[hybrid DFT (HSE06)] MgZnO2 (Pmc21), La on Zn's site, an ordered alloy: dNN(La–O) at q = +1 = 2.24 Å, displacement of La from the lattice site in charge state +1 = 0.06 Å